DFT results

Task: estimate the DFT (r2SCAN) result for Mg6GaO8 in Fm-3m.
Answer: root-mean-square displacement of Mg along one axis at 0 K 0.049 Å, root-mean-square displacement of Ga along one axis at 0 K 0.036 Å and root-mean-square displacement of O along one axis at 0 K 0.052 Å

Task: estimate the DFT (r2SCAN) result for CuMgGeO4 in Imma.
Answer: formation energy relative to the convex hull 66 meV/atom, crystal binding energy relative to isolated atoms 4.81 eV/atom and D_calc 5.12 g/cm3